Computed values

Calculations on AlTa2Zr3 (Cmmm, orthorhombic) with r²SCAN (remark: doubtful: the cell and its end members may not have kept one structure) yield an energy of mixing from Ta5Al and Zr5Al in the Cmmm structure of 101.7 meV/atom.